Computed values

| formula | symmetry | functional | formation energy per atom [eV per atom] |
|---|---|---|---|
| tetragonal CsMgP | P4/nmm | PET-MAD-S 1.6 (machine-learned potential) | -0.80 |